HSE06 gives a Ga dangling bond (backed by three N) with added F near the interface of SiO2 on the polar faces of GaN (0.7 Å into the GaN from interface 1, the Ga face, (0001), of GaN against SiO2) (remark: one site in one model; the site was built around H, so may be tight; a lower structure may be missing; an unsure charge correction; not checked against measurements) a binding energy (positive if bound) relative to interstitial F 4.9 Å into the GaN (Fermi level at the VBM of GaN) of -0.27 eV.